Crystal  Space group  Case  Functional  Remark  Energy of formation [eV]
CrFe4Rh  F-43m  neutral Rh vacancy, 24-atom cell, from the pure elements  HSE06  doubtful: it includes the strain energy of another functional's geometry  4.3
CuPt4Ca2Ge3  P-4m2, No. 115  neutral Ge vacancy defect (5-fold site), 30 atoms per supercell, pure elements as reference  r²SCAN-L  doubtful: it includes the strain energy of another functional's geometry  1.3
Ge11Si5  Cm  neutral Ge vacancy (site 8 of 11), 48-atom cell, Ge-rich  MACE-MPA-0 (machine-learned potential)  doubtful: a label or description may not fit the structure that was computed  2.0
MgTiPdIn  P4mm  neutral Mg vacancy, 32-atom cell, from the pure elements  N12  doubtful: it includes the strain energy of another functional's geometry  1.6
Cd2Zn4S3Se3  P3m1  neutral S vacancy (site 3 of 3), 48-atom cell, from the pure elements  r2SCAN  -  4.0
ordered In0.5Ga0.25Al0.25As  P3m1, No. 156  neutral In vacancy defect (site 2 of 2), 32 atoms per supercell, pure elements as reference  LDA  doubtful: it includes the strain energy of another functional's geometry  3.1
In3Au4Ba2Sb  P-4m2, No. 115  neutral Ba vacancy defect, 30 atoms per supercell, pure elements as reference  vdW-DF-cx  doubtful: it includes the strain energy of another functional's geometry  4.1
SnSi3O8  C2  neutral O vacancy (site 3 of 4), 24-atom cell, from the pure elements  r²SCAN+rVV10  doubtful: it includes the strain energy of another functional's geometry  3.9
Sc5Se8  C2/m, No. 12  neutral Sc self-interstitial, 26-atom host supercell, Se-rich regime  MACE-MPA-0 (machine-learned potential)  -  0.2
GeSi3C3Sn  C2, No. 5  neutral C vacancy defect (site 4 of 4), 32 atoms per supercell, pure elements as reference  LDA  doubtful: it includes the strain energy of another functional's geometry  2.1
Ga2CuHf6  P-62m, No. 189  neutral Ga vacancy defect, 27 atoms per supercell, pure elements as reference  HSE06  doubtful: it includes the strain energy of another functional's geometry  3.3
Ni3Mo  Pm-3n, No. 223  neutral Mo antisite on the Ni site, 32-atom host supercell, Ni-rich regime  HSE06  doubtful: it includes the strain energy of another functional's geometry  0.9